DFT results

Crystal & Space group & Functional & E$_{f}$ [eV per atom] \\
\hline
AsC$_{2}$MgTa$_{4}$ & P$\bar{6}$m2 & RPA@r²SCAN & -0.51 \\
LaPt2Ni & P4/mmm & BEEF-vdW & -0.66 \\